DFT results

formula	space group	method	lowest optical phonon frequency at Γ (imaginary shown as negative) [cm⁻¹]
CO2	R-3c	HSE06+D3	23.34